Calculations on Mg4Pd3Cu [Cmmm, No. 65] with HSE12s (remark: doubtful: it includes the strain energy of another functional's geometry) yield a relative energy vs. I4/mmm ordering of 0.601 meV per atom. With r2SCAN+SOC, we obtain for Zr4PtIn2Ga [I4mm, No. 107] (remark: doubtful: it includes the strain energy of another functional's geometry) a relative energy vs. I4/mmm ordering of -0.504 meV per atom. Calculations on Sc4GeSe3 [P2/c] with OFR2 (remark: doubtful: it includes the strain energy of another functional's geometry) yield a relative energy vs. I4/mmm ordering of 3.429 meV per atom. Calculations on Sc4SbTe3 [Cmmm, No. 65] with DFT-r2SCAN (remark: doubtful: it includes the strain energy of another functional's geometry) yield a relative energy vs. I4/mmm ordering of -1.248 meV per atom.